First-principles data

compound, space group, system, theory, remark, result
tetragonal NiIn5, I4/mcm, "Ge at the In position (10-fold site), 1 of 20 replaced", DFT-r2SCAN, -, substitution energy 0.49 eV
tetragonal Pt2CuAl, P4/mmm, "Au at the Cu position, 1 of 8 replaced", optB88-vdW, doubtful: it includes the strain energy of another functional's geometry, substitution energy 0.75 eV
rhombohedral CoO8Cl2, R-3, "two-dimensional crystal, thickness 1 layer", rVV10, doubtful, electron effective mass 6.96 electron masses
monoclinic ordered Sn0.25Ge0.75Se0.25Te0.75, Pm, "neutral Se antisite on the Te site (site 1 of 3), supercell size: 32 atoms, reference: pure elements", SG4, doubtful: it includes the strain energy of another functional's geometry, formation energy -0.07 eV
Sr2Pt3ZnGe4, C222, -, DFT-r2SCAN, -, lattice constant a 6.221 Å; lattice constant b 6.225 Å; lattice constant c 10.20 Å
BaScAs, P4/nmm, "(101) surface, 15.9 Å film", PET-MAD-S 1.6 (machine-learned potential), -, surface energy 0.85 J/m²
monoclinic RbLiCdS2, C2/m, "(0 1 0) facet, film thickness 8.4 Å", DFT-PBEsol, -, surface energy 0.42 J/m²
CdHgZn2Te4, Cm, -, Stillinger-Weber (force field), -, bulk modulus 48 GPa
MgPb2SSe2, P3m1, "neutral Mg vacancy, 24-atom cell, from the pure elements", MS-B86bl, -, formation energy 3.46 eV
Rb2TeBr4I2, C2/m, -, DFT-HSE06, -, volume 40.8 Å³ per atom
Ru2Ni3Cu2, R3m, "(11-20) surface, 3.9 Å film", DFT-PBEsol, -, density of states within about 0.2 eV of the Fermi level 1.339 states/eV per atom; spin polarisation near the Fermi level -32.26 %; largest spin moment on one atom 0.674 μB
rhombohedral ordered CdSi0.5Ge0.5O3, R3, -, DFT-PBEsol, -, electron effective mass 0.24 electron masses